DFT results

At the DFT-r2SCAN level, tetragonal CuIrLa$_2$Pd (P4/nmm) shows an average La Bader charge of 1.44 e, an average Ir Bader charge of -1.65 e, an average Pd Bader charge of -1.12 e and an average Cu Bader charge of -0.12 e. According to DFT-r2SCAN, tetragonal Cu$_4$Se$_4$Ti (I$\bar{4}$2m) has an average Cu Bader charge of 0.38 e, an average Ti Bader charge of 1.55 e and an average Se Bader charge of -0.77 e. According to DFT-r2SCAN, trigonal Al$_2$Au$_2$MgY (P$\bar{3}$m1) has an average Y Bader charge of 1.76 e, an average Mg Bader charge of 1.61 e, an average Au Bader charge of -2.98 e and an average Al Bader charge of 1.29 e. At the r2SCAN+rVV10 level, trigonal Cd$_2$Sb$_2$Sr (P$\bar{3}$m1) shows an average Sr Bader charge of 1.43 e, an average Cd Bader charge of 0.35 e and an average Sb Bader charge of -1.07 e.